Calculated properties

Formula	System	Functional	Remark	Result
Mn_Al at the coincidence-site-lattice interface between Al-terminated θ-CuAl₂(001) and Ta-terminated WC-type TaN(0001)	one impurity atom per 1.08 nm², near-coincidence match of 3:15 surface cells, in-plane rotation 15°, misfit accommodated by straining TaN 0.1% and -3.7%	GGA-PBEsol	the same calculation in r2SCAN missed its lab check; an idealized interface, with no sites tried inside the TaN; the fracture surfaces are metastable; the conductor would break within itself first	Rice-Wang ΔW_sep per solute, solute retained on the cleaved TaN surface (< 0 embrittling) 0.81 eV
Rh solute at the Σ17 (530)[001] symmetrical tilt GB in bcc Mo	1 solute atom per 0.87 nm²	r²SCAN	only its sign was checked against measurements	change in ideal work of separation per segregant atom, Rice-Wang thermodynamic model, segregant at its most favourable site on either fracture surface (negative if embrittling) -0.12 eV; change in work of separation per area, solute in the most favourable surface site on either side of the fracture -0.02 J m-2